First-principles data

hydroxylated α-Al2O3(0001), with 15.3 bridging OH per nm², surface O atom (bonded to H, and to Ta of the adsorbate; donating an H bond to O; 1.1 Å above the adsorbate-free surface's top heavy atom) beside reacted TaBr5 (turned into Br5HOTa (with OH from the slab, with no bond to the surface)), coverage 0.73 per nm² | HSE06 ΔSCF on r2SCAN+rVV10 geometries (remark: its lab check passed, but had no case like this; other products may be lower) | O 1s core-level binding energy (CLBE, from the surface's pre-adsorption vacuum level, aligned to one measured peak) 535.29 eV | oxygen 1s core-electron binding energy shift (ΔCEBE) from the same level in the substrate 1.13 eV
hydroxylated monoclinic HfO2(-111), with 2.3 terminal OH and 2.3 bridging OH per nm², surface O atom (bonded to 2 Hf, and to Si of the adsorbate; 0.6 Å below the adsorbate-free surface's top heavy atom) beside reacted SiI4 (split into I3Si (on Hf and O) and I (on Hf)), coverage 0.76 per nm² | HSE06 ΔSCF on r2SCAN+rVV10 geometries (remark: its lab check passed, but had no case like this; other products may be lower) | O 1s core-level binding energy (CLBE, from the surface's pre-adsorption vacuum level, aligned to one measured peak) 536.54 eV | oxygen 1s core-electron binding energy shift (ΔCEBE) from the same level in the substrate 1.34 eV
(0001) face of ruthenium with 25% of its hcp hollows filled by oxygen in a 2×2 superstructure, O atom (bonded to C and Hf; one of 2 alike) of intact adsorbed Hf(OtBu)4, coverage 0.57 per nm² | PBEsol ΔSCF on r2SCAN+rVV10 geometries (remark: its lab check passed, but had no case like this; a bond of the surface opens) | O 1s binding energy (referenced to the Fermi level, calibrated to one measured line) 530.60 eV
hydroxylated α-cristobalite SiO2(101) (single silanols, 4.9 OH/nm²), surface O atom (bonded to Si, and to Sb of the adsorbate; 0.4 Å below the adsorbate-free surface's top heavy atom) beside the adsorbed product of the step O-SbCl2* + Sb(SiMe3)3 → O-SbCl(Sb(SiMe3)2)* + SiMe3Cl (earlier: SbCl3 binds at O-H and loses Cl as HCl), coverage 0.61 per nm² | PBEsol ΔSCF on r2SCAN+rVV10 geometries (remark: its lab check passed, but had no case like this; the product may have lower forms; less sure, as electrons probably drifted into a level that the hole pulls down) | O 1s core-level binding energy (CLBE, from the surface's pre-adsorption vacuum level, aligned to one measured peak) 536.73 eV | oxygen 1s core-electron binding energy shift (ΔCEBE) from the same level in the substrate -1.21 eV
amorphous Ta2O5 with 4.7 OH groups/nm², surface O atom (bonded to Ta, and to Al of the adsorbate; 1.2 Å below the adsorbate-free surface's top heavy atom) beside the adsorbed product of the step O-H* + O-AlMe2* → (O)2AlMe* + CH4 (earlier: AlMe3 monomer binds at O-H and loses Me as CH4), coverage 0.79 per nm² | PBEsol ΔSCF on r2SCAN+rVV10 geometries (remark: its lab check passed, but had no case like this; one small patch, and a learned potential made the glass; the surface is metastable, as it has a lower form; the product may have lower forms) | O 1s core-level binding energy (CLBE, from the surface's pre-adsorption vacuum level, aligned to one measured peak) 534.75 eV | oxygen 1s core-electron binding energy shift (ΔCEBE) from the same level in the substrate -0.59 eV
monoclinic HfO2(010) between TiN(001) electrodes, O atom (bonded to 1 Si at 1.68 Å and 2 Hf at 2.15 to 2.31 Å; bonded to the added Si; 2.1 Å into the monoclinic HfO2(010) from the electrode's outer plane) at Si on Ti's site (0.5 Å outside the electrode's outer plane) in a stack | PBEsol ΔSCF on r2SCAN geometries (remark: atoms' shifts narrowly missed their lab check; one small model of the interface; the stack has a lower, rebuilt form; the oxide's binding energies are probably too high) | O 1s BE (vs. EF, calibrated to one measured line) 531.36 eV
adsorbate-free In2O3(111) in the bixbyite structure, surface O atom (bonded to O and 2 In; 1.2 Å below the adsorbate-free surface's top heavy atom) beside reacted F2 (split into 2 × F (on In)), coverage 0.56 per nm² | PBEsol ΔSCF on r2SCAN+rVV10 geometries (remark: its lab check passed, but had no case like this; other products may be lower; less sure, as electrons probably drifted into a level that the hole pulls down) | O 1s core-level binding energy (CLBE, from the surface's pre-adsorption vacuum level, aligned to one measured peak) 537.52 eV | oxygen 1s core-electron binding energy shift (ΔCEBE) from the same level in the substrate 2.42 eV
amorphous Si2N2O surface bearing 1.7 NH2, 3.4 OH and 3.4 NH nm⁻², surface O atom (bonded to H and Si, and to Al of the adsorbate; donating an H bond to N; 0.9 Å below the adsorbate-free surface's top heavy atom) beside intact adsorbed AlMe3, coverage 0.85 per nm² | PBEsol ΔSCF on r2SCAN+rVV10 geometries (remark: its lab check passed, but had no case like this; one small patch, and a learned potential made the glass; the surface is metastable, as it has a lower form) | O 1s core-level binding energy (CLBE, from the surface's pre-adsorption vacuum level, aligned to one measured peak) 537.63 eV | oxygen 1s core-electron binding energy shift (ΔCEBE) from the same level in the substrate 1.29 eV